First-principles data

- La3Co3Ni3As5P (Cmme, orthorhombic), dopants close together: GGA-PBEsol density of states within about 0.4 eV of the Fermi level 0.597 states/eV per atom, interaction energy of the pair (negative for attraction) -0.076 eV
- Ag2Cu3Al8 (Cmmm, orthorhombic), neutral missing aluminum atom (VAl) (10-fold site), supercell of 26 atoms: r²SCAN density of states within about 0.4 eV of the Fermi level 0.255 states/eV per atom